[rev-vdW-DF2] step c-[CH2CH2CH2CHCHCH](ad) → chd(ad) + H(ad) on the (111) facet of Cu, chd: 1,3-cyclohexadiene: d(C–H) at the transition state for the bond being cleaved = 1.63 Å, magnitude of the TS imaginary frequency with the slab atoms held fixed = 836 cm-1, Bader charge on the adsorbate in the transition state (net) = -0.25 e, E_ZPE(TS) − E_ZPE(IS) = -0.17 eV